| Crystal | Method | Remark | ΔE_seg (reference: most stable solute site in bulk Mo, negative = segregation favored) [eV] |
|---|---|---|---|
| Zr diffusion along the bcc Mo Σ3[1-10](112) STGB | r²SCAN | this method missed its lab check | -0.06 |